Simulation summary

pristine (-111) facet of m-HfO2, S atom (in C2H5S; bonded to C, and to Hf of the surface; accepting an H bond from O) of reacted EtSH (split into C2H5S (on Hf) and H (on O)), adsorbed at an areal density of 0.76/nm² by r2SCAN on r2SCAN+rVV10 geometries (remark: other products may be lower) -> Bader charge of S (ground state) -0.64 e, Bader charge of S (with the core hole, counting its charge) -0.36 e, adsorbate's gain of Bader electrons with the core hole (which overstates the charge transfer) 0.30
W in Im-3m, S on W's site at the top of the slip by 1/2[11-1] on (112) by r²SCAN -> Bader charge of S (on the site nearest the fault plane) -1.08 e, distance from S to its nearest atom (on the site nearest the fault plane) 2.428 Å, Bader charge of S (far from the fault) -0.97 e, distance from S to its nearest atom (far from the fault) 2.439 Å, relaxation volume (far from the fault) -1.6 Å³